According to scalar-relativistic PBE0, an isolated pair of neutral Cl and Hg atoms (lowest electronic state found, spin-unrestricted) (remark: unlike r2SCAN's) has a net number of unpaired electrons at 0.35 Å of 1 and a net number of unpaired electrons at 0.4 Å of 1.
According to r2SCAN with semicore states, a Zn atom (bonded to 4 O at 1.91 to 2.01 Å) in a-InGaZnO (In:Ga:Zn = 2:1:1) (defect-free, quenched sample 1) (remark: such values missed their lab check; a learned potential made the glass; the sign means little, as η is near 1) has a ⁶⁷Zn NMR quadrupolar coupling parameter C_Q of 9.2 MHz.
According to RPBE//rev-vdW-DF2, the reaction NH3* + F* → NH2* + HF* on Rh(111) precovered with 6.0 N per nm² (1.01 nm² cell) (remark: the layer has a lower arrangement that the search missed) has a ΔEa,app (covered − clean), with gas-phase reference states of 0.27 eV.
At the r2SCAN+rVV10 level, Mg-substituted m-phase HfO2 (P21/c) with a Mg cation fraction of 3.12% and a compensating O-vacancy fraction of 1.56% (clamped to the polar phase's (111) plane at -1% biaxial strain, in its own lowest orientation, one quasi-random Hf31MgO63 cell) (remark: the monoclinic phase is strongly distorted) shows a V/N_cation of 34.46 Å3 and a σ∥ (mean in-plane stress, tensile positive) of 0.1 GPa.
At the HSE06 (relaxed in HSE06) level, N_O in amorphous In-Ga-Zn-O (In:Ga:Zn = 3:2:1) (at an O site originally bonded to In at 2.08 Å, In at 2.13 Å, In at 2.27 Å, Fermi level at the conduction band minimum, against ½N2 and ½O2) (remark: a learned potential made the glass; not checked against measurements, and a related check on crystals missed; one site in one model) shows a formation energy of the defect in the +1 charge state of 5.12 eV, a formation energy of the defect in the 0 charge state of 4.56 eV and a formation energy of the defect in the -1 charge state of 3.55 eV.
At the LDA level, wurtzite Al0.67Sc0.33N with B on 8.33% of the cation sites ((0001) film at -1% biaxial strain, one quasi-random Al28Sc16B4N48 cell, uniform polarization reversal through the layered hexagonal structure) shows a Psp (half the switching charge along c) of 103.3 μC/cm².
According to PBEsol on r2SCAN geometries, an additional Rh atom in carbon-doped oxide (SiCOH) with one methyl per Si atom (charge +2, Fermi level at mid-gap, mean over cells' lowest sites) (remark: not checked against measurements; the glass is a bond-switching model) has a solution energy with respect to elemental bulk Rh of 7.15 eV and an E_sol vs. isolated Rh atom of 0.48 eV.
At the r2SCAN level, an O atom (bonded to 2 In and 1 Ga; 2.15 Å from the defect) at interstitial H (charge -1; as a hydroxyl; nearest metals In at 2.5 Å, Ga at 2.5 Å, Ga at 2.6 Å, Zn at 2.6 Å and In at 3.1 Å) in low-density a-InGaZnO4 (ρ = 5.53 g/cm³) (remark: not checked against measurements; a learned potential made the glass; metals trap two of the electrons, and in HSE06 such forms are almost never as stable as charge +1; includes a lasting rearrangement of the glass; without the cell's charged background, about 0.2 eV higher per unit of positive charge; with the core hole its sign may differ) shows an O 1s BE shift (initial state only) vs. mean O BE of the defect-free film of 0.12 eV and an initial-state O 1s core-level binding energy shift relative to the same atom in the defect-free structure of 0.20 eV.
According to r2SCAN on r2SCAN+rVV10 geometries, a Ti atom (bonded to 4 Br, and to Ru of the surface) of intact adsorbed TiBr4 on bare RuAl(110) (coverage 1.00 per nm²) (remark: partly dissociated, with a bond stretched by over 18%; at best metastable, as a reacted form is lower) has a ground-state Bader charge of Ti of 1.53 e, a net Bader charge of the core-ionized titanium atom, core-hole charge included of 1.19 e and a Bader electrons gained by the adsorbate upon core-hole creation (overestimates the charge transfer) of 1.20.
According to PBEsol on r2SCAN geometries, Ru-site W in amorphous Ru37Ta37N26 (mean over sites) (remark: not checked against measurements; a learned potential made the glass; only 2 sites gave a value) has an E_f of the substitutional defect relative to bulk W and bulk Ru of 0.59 eV.
According to ωB97M-V//ωB97X-D3(BJ), the reaction Ga(OH2)(g) + e⁻ → Ga⁻(g) + H2O(g) (remark: not checked against measurements; an atom's spin-orbit lowering may be too small) has a thermodynamic threshold (T = 0 K) of 0.00 eV.
At the r2SCAN with spin–orbit coupling + Boltzmann transport with a constant mean free path level, B20 rhodium silicide (r2SCAN structure) (remark: the same calculation in r2SCAN missed its lab check; the mean Hall coefficient's sign depends on the scattering that is assumed) shows a nH(295 K) from the magnitude of the mean Hall coefficient of 55.8 ×10²² cm⁻³ and a Hall-effect mobility at 295 K per nm of carrier mean free path of 0.0143 cm²/(V s).
At the r2SCAN+rVV10 level, Mo(C6H6)2 adsorbed on a full inhibitor layer of acetic acid (bound by AcOH + OH* → C2H3O2* + H2O; 5.4 per nm²), less one molecule per cell, on a-Al2O3 with a surface OH coverage of 7.2 per nm² (1.11 nm² cell) (remark: not checked against measurements; a structure isn't fully relaxed; one patch of a glass that a learned potential made; the reference layer relaxed to a lower form; the slab has a lower form) shows an adsorption energy of the intact molecule, negative when bound of -0.78 eV.
According to rev-vdW-DF2, NH3 adsorbed on Ru(10-11) (0.93 nm² cell) has an integral adsorption energy per adsorbate at 1.1 nm⁻² (negative if bound) of -1.22 eV, an integral adsorption energy per adsorbate at 2.2 nm⁻² (negative if bound) of -1.14 eV, an integral adsorption energy per adsorbate at 3.2 nm⁻² (negative if bound) of -1.06 eV, an integral adsorption energy per adsorbate at 4.3 nm⁻² (negative if bound) of -0.96 eV, an integral adsorption energy per adsorbate at 5.4 nm⁻² (negative if bound) of -0.85 eV and an integral adsorption energy per adsorbate at 6.5 nm⁻² (negative if bound) of -0.76 eV.
At the r2SCAN+rVV10 level, a freestanding (001)-oriented tetragonal HfO2 (P42/nmc) thin film with a thickness of 5 cation layers (indexed on a 3.6 × 3.6 × 5.2 Å cell, bare) (remark: not checked against measurements; it may have no barrier to the lower form; only metastable; the k-mesh can miss a band edge) shows an ionisation potential averaged over the two faces of 7.69 eV, a mean electron affinity of the two faces of 3.48 eV and a calculated energy band gap (counting any surface states) of 4.21 eV.
According to scalar-relativistic CCSD(T), a free pair of neutral helium and hafnium atoms (lowest electronic state found, relative to the separate atoms) (remark: not checked against measurements; lacks spin-orbit coupling, which matters here) has an interatomic potential at 0.6 Å of 137.6 eV, an interatomic potential at 0.7 Å of 82.31 eV, an interatomic potential at 0.8 Å of 51.68 eV, an interatomic potential at 0.9 Å of 33.37 eV, an interatomic potential at 1 Å of 21.73 eV and an interatomic potential at 1.1 Å of 14.12 eV.
According to r2SCAN+rVV10, the GaAs(110)-supported Au_4 cluster (bare support) (unreacted with the surface) (remark: this method missed its lab check; the flat form isn't level) has an energy of the heaped or upright form less the flat-lying form of 0.70 eV.
According to RPBE//r2SCAN+rVV10, the reaction Zn(OH)* + F* → Zn vacancy + ZnF(OH)(g) at a top Zn atom (originally bonded to 4 F and 1 O) on fluorine-passivated wurtzite ZnO(10-10) with 11.9 fluorine atoms per nm² (1.34 nm² cell) (remark: not checked against measurements; the surface is metastable, as it has a lower form) has a ΔE_des of the etch product of 1.62 eV.
At the B2GP-PLYP-D3(BJ)//ωB97X-D3(BJ) level, gaseous PbI4 (name: lead tetraiodide) (remark: not checked against measurements; probably a little low, as the bonds to iodine come out too short) shows an EA_vert of 2.77 eV and a vertical electron detachment energy of the anion of 3.67 eV.
At the harmonic transition-state theory on RPBE//rev-vdW-DF2 level, the reaction MoCl4* + Al* → MoCl3* + AlCl* on Mo(111) (remark: only an estimate, as no saddle converged) shows a lg(kf/s⁻¹) at 200 °C, site-normalised, unit coverages of 7.0, a lg(kf/s⁻¹) at 300 °C, site-normalised, unit coverages of 8.2, a lg(kf/s⁻¹) at 400 °C, site-normalised, unit coverages of 9.0 and a log10 of the reverse rate constant in s⁻¹ at 300 °C, per site at unit coverages of -9.9.
At the r2SCAN level, wurtzite AlN co-doped with Zn (8.33% of cation sites) and Hf (8.33% of cation sites) ((0001) film at -1% biaxial strain, one quasi-random Al40Zn4Hf4N48 cell, single domain) (remark: not checked against measurements) shows a piezoelectric coefficient e33 of 1.51 C/m2, a piezoelectric coefficient e31 of -0.70 C/m2, a piezoelectric coefficient e15 of -0.37 C/m2 and an e31,eff of a substrate-clamped thin film of -1.21 C/m2.
According to ωB97M-V//ωB97X-D3(BJ), gaseous SbO2Cl (name: chlorodioxoantimony) has a weight of O-centered 2p orbitals in the vertical-ionization hole orbital of 91 %, a weight of Cl-centered 3p orbitals in the vertical-ionization hole orbital of 5 % and a root-mean-square radius of the orbital emptied on vertical ionisation of 1.3 Å.
According to RPBE//r2SCAN+rVV10, the etch step (*O)3SiF + PF5(g) → (*O)2SiF2 + *OPF4 (PF5 breaking the Si-O back bond) on α-cristobalite SiO2(101) slab terminated by 4.9 single Si–OH groups per nm² of surface (1.63 nm² cell) (remark: r2SCAN+rVV10 missed its lab check on barriers) has an E(TS) − E(adsorbed reactants) of 1.81 eV, an ETS (relative to separated reactants) of 1.98 eV, an energy barrier for the reverse reaction of 0.31 eV and an overall activation energy (maximum energy increase from any state to any subsequent state) of 1.98 eV.
At the r2SCAN level, an O atom (bonded to 1 In, 1 Ga and 1 Zn at 1.82 to 2.13 Å) in a-InGaZnO (In:Ga:Zn = 2:3:1) (defect-free, quenched sample 2) (remark: such values missed their lab check; a learned potential made the glass) shows an oxygen-17 quadrupolar coupling C_Q of 3.97 MHz and an electric field gradient asymmetry parameter of 0.74.
At the r2SCAN level, an In atom (bonded to 5 O; to 6 O without the defect; 3.70 Å from the defect) at interstitial H (charge -1; as H on metal; nearest metals Ga at 1.6 Å, Ga at 2.0 Å, Zn at 2.6 Å, Zn at 3.1 Å and In at 3.3 Å) in amorphous In-Ga-Zn oxide (In:Ga:Zn = 2:1:3) (remark: not checked against measurements; a learned potential made the glass; usually not the lowest form at this charge; without the cell's charged background, about 0.2 eV higher per unit of positive charge; with the core hole its sign may differ) shows an In 1s BE shift (initial state only) vs. mean In BE of the defect-free film of 0.24 eV and an initial-state In 1s core-level binding energy shift relative to the same atom in the defect-free structure of 0.17 eV.
At the PBEsol (partly with r2SCAN force constants) + T-matrix and Boltzmann transport level, Be on Al's site in wurtzite AlN (space group P63mc) (charge -1, no free-carrier scattering, 1e20 defects/cm³, averaged over directions) (remark: the same calculation in r2SCAN missed its lab check on dopants that give free carriers) shows a κL (300 K, defect mass perturbation only) of 264 W/mK.
At the HISS level, an interstitial B atom in c-silicon (net spin 0 μB at charge +1 and 1 μB at charge 0) (remark: one charge is never the lowest (negative U)) shows a configuration coordinate displacement ΔQ for the +1/0 transition of 4.71 amu^½ Å and a largest atom displacement on changing charge state, +1/0 of 0.58 Å.
According to ωB97X-D3(BJ), gaseous SiMe3(OEt) (name: ethoxytrimethylsilane) has a zero-point energy EZP of 4.970 eV.
At the ωB97M-V//ωB97X-D3(BJ) level, gaseous Hf(NHMe)(OMe)3 (name: trimethoxo(methylamido)hafnium) shows a weight of N-centered 2p orbitals in the vertical-ionization hole orbital of 74 %, a weight of H-centered 1s orbitals in the vertical-ionization hole orbital of 10 %, a weight of O-centered 2p orbitals in the vertical-ionization hole orbital of 7 %, a weight of Hf-centered 5d orbitals in the vertical-ionization hole orbital of 5 % and a root-mean-square radius of the orbital emptied on vertical ionisation of 1.6 Å.
According to ωB97M-V//ωB97X-D3(BJ), gaseous Mo(CO)3(PF3) (name: tricarbonyl(trifluorophosphine)molybdenum) has a ground-state multiplicity of 1.
According to ωB97M(2)//PBE0-D3(BJ), the gas-phase reaction Zr(CH3O)(MeCp)2(CH3) → Zr(cyclo[C(CH2)CHCHCHCH])(MeCp)(CH3) + CH3OH (remark: the same calculation in ωB97M-V missed its lab check on main-group barriers; the saddle lies below the separated products) has an Eyring activation enthalpy at 298 K (single step) of 188.2 kJ/mol.
At the r2SCAN level, a Zn atom (neighbours O at 1.95, 1.97, 1.97 and 2.06 Å; H at 1.91 Å; nearest metal Zn at 2.89 Å; 1.91 Å from the defect) at interstitial H (charge 0; as H on metal; nearest metals Zn at 1.8 Å, Zn at 1.9 Å, In at 2.1 Å, Zn at 2.1 Å and In at 3.2 Å) in a-InGaZnO (In:Ga:Zn = 5:1:6) (remark: a learned potential made the glass; the structure isn't a minimum in HSE06; the isotropic part lacks core polarization; this form is never the stable one in HSE06) shows a ⁶⁷Zn isotropic hyperfine parameter A_iso of -21.3 MHz, a smallest-magnitude principal component of the zinc-67 hyperfine interaction of -13.5 MHz, an intermediate-magnitude principal value of the ⁶⁷Zn hyperfine tensor of -24.5 MHz and a principal ⁶⁷Zn hyperfine coupling constant of largest magnitude of -26.0 MHz.